Computed values

According to PBEsol, a substitutional W impurity at the Mo site in MoTi3CN3 in Amm2 (1 in 4) has a substitution energy of 0.27 eV.